In the lab, NbIr (phase not stated) shows a band gap of 0 eV (a metal, no gap). Calculations on NbIr [Pnma] with r2SCAN yield a theoretical band gap of 0.00 eV.
Calculations on the (001) surface of Ag3Te2 [P-421m] (10.2 Å film) with BEEF-vdW yield a work function of 5.25 eV.
Experiment gives SnO2 (rutile, P42/mnm) a band gap of 3.5 eV. Calculations on SnO2 [Fd-3m] with PBEsol yield a theoretical smallest direct gap of 1.945 eV.
Calculations on Mo_Ti in pseudobrookite-type TiAl2O5 (1 out of 6) with DD-r²SCANH (remark: doubtful) yield a theoretical widest gap near the Fermi level of 3.671 eV.
With r2SCAN, we obtain for neutral Va_Mn in MnMg2Se3 [Cm, no. 8] (simulation box of 30 atoms) (remark: not the ground state) a mean outward shift of the defect site's first shell of neighbours of 0.027 Å and a largest shift of a host atom of 0.194 Å.
Calculations on Cu5Rh3 [R-3m, no. 166] with HSE06 yield a density of states within about 0.4 eV of the Fermi level of 0.593 states/eV per atom.
Calculations on the (100) ordered Hf0.8Ti0.2N surface [I4/m, no. 87] (film 7.0 angstroms in thickness) with HSE06 yield a theoretical band gap of 0.00 eV.
With rVV10, we obtain for Mo2TaS6 [Cm, no. 8] a theoretical band gap of 0.00 eV.